Calculations on orthorhombic In6Ga6As11P in Amm2 with r2SCAN yield a bulk modulus of 60 GPa.
Calculations on rhombohedral ordered CoSe0.75S1.25 in R3 with SevenNet-0 (machine-learned potential) yield a bulk modulus of 108 GPa.
Calculations on rhombohedral FrK2Au3Bi2 in R-3m with PBEsol yield a bulk modulus of 21 GPa.
Calculations on rhombohedral Nb2WTiC4 in R3m with PET-OMAD-S (machine-learned potential) yield a bulk modulus of 284 GPa.